Calculated properties

According to r2SCAN+rVV10, hydroxylated monoclinic HfO2(001), with 7.6 bridging OH per nm², after replacing 0.9 OH per nm² by Br (1.05 nm² cell) has an energy of the highest occupied electronic state in the slab's upper half, with the vacuum level at zero of -6.99 eV and a lowest unoccupied state in the upper half of the slab, referenced to the vacuum level of -2.50 eV.
According to HSE06//r2SCAN+rVV10, HBr-covered AlN(101̄0) (3.2 HBr/nm², initially bare) (0.93 nm² cell) has an energy of the highest occupied electronic state in the slab's upper half, with the vacuum level at zero of -7.28 eV and a lowest unoccupied state in the upper half of the slab, referenced to the vacuum level of -2.92 eV.
At the r2SCAN+rVV10 level, a reconstructed, initially clean β-Si₃N₄(0001) slab with 3 F substituted for each of 5.3 N atoms per nm² (1.50 nm² cell) (remark: a rebuilt layer, which a real surface needn't reach) shows an energy of the highest occupied electronic state in the slab's upper half, with the vacuum level at zero of -8.19 eV and a lowest unoccupied state in the upper half of the slab, referenced to the vacuum level of -2.29 eV.
According to HSE06//r2SCAN+rVV10, initially bare α-Al2O3(0001), after adsorbing 10.2 HBr per nm² (1.37 nm² cell) (remark: a rebuilt layer, which a real surface needn't reach) has an energy of the highest occupied electronic state in the slab's upper half, with the vacuum level at zero of -7.87 eV and a lowest unoccupied state in the upper half of the slab, referenced to the vacuum level of -2.86 eV.